First-principles data

HfZrO4 (Pc), Al on Zr's site next to Al on Zr's site, polar orthorhombic phase, Hf and Zr in alternate (001) planes, charge -1, spin 1/2, about C1 symmetry, nucleus: O with 1 Al at 1.86 Å, 1 Hf at 2.14 Å and 1 Zr at 2.29 Å, 2.85 Å from the atom with the most spin; hybrid DFT (HSE06) (remark: this charge is never the stable one); smallest-magnitude principal value of the ¹⁷O hyperfine tensor -0.52 MHz; intermediate-magnitude principal value of the ¹⁷O hyperfine tensor -0.64 MHz; ¹⁷O principal hyperfine coupling constant (largest in magnitude) -17.8 MHz; core correction A_1c to the ¹⁷O Fermi-contact hyperfine coupling 4.69 MHz
monoclinic ZrO2 (P21/c), Mo on Zr's site, charge +1, spin 1/2, about C1 symmetry, nucleus: O with 3 Zr at 2.17 to 2.29 Å, 1 Mo at 2.19 Å and 1 O at 2.43 Å, 2.19 Å from the atom with the most spin; hybrid DFT (HSE06); smallest-magnitude principal value of the ¹⁷O hyperfine tensor 2.41 MHz; intermediate-magnitude principal value of the ¹⁷O hyperfine tensor -2.91 MHz; ¹⁷O principal hyperfine coupling constant (largest in magnitude) 6.21 MHz; core correction A_1c to the ¹⁷O Fermi-contact hyperfine coupling -0.46 MHz
monoclinic HfO2, Y_{Hf}–Y_{Hf}, charge -1, spin 1/2, about C1 symmetry, nucleus: O with 2 Hf at 2.00 to 2.09 Å and 1 Y at 2.17 Å, 2.82 Å from the atom with the most spin; hybrid DFT (HSE06) (remark: a lower, rearranged state exists); smallest-magnitude principal value of the ¹⁷O hyperfine tensor -0.37 MHz; intermediate-magnitude principal value of the ¹⁷O hyperfine tensor -0.51 MHz; ¹⁷O principal hyperfine coupling constant (largest in magnitude) -14.6 MHz; core correction A_1c to the ¹⁷O Fermi-contact hyperfine coupling 3.80 MHz
alpha-Al2O3 (R-3c), Rh on Al's site, charge -2, spin 1, about C3 symmetry, nucleus: O with 4 Al at 1.80 to 2.08 Å, 4.25 Å from the atom with the most spin, mean of 3 alike; hybrid DFT (HSE06); smallest-magnitude principal value of the ¹⁷O hyperfine tensor -1.53 MHz; intermediate-magnitude principal value of the ¹⁷O hyperfine tensor -1.62 MHz; ¹⁷O principal hyperfine coupling constant (largest in magnitude) -2.38 MHz; core correction A_1c to the ¹⁷O Fermi-contact hyperfine coupling 0.11 MHz